Computed values

Ni$_{2}$GaAs (No. 31) by vdW-DF2 (remark: doubtful) → DOS at the Fermi level 0.407 states/eV per atom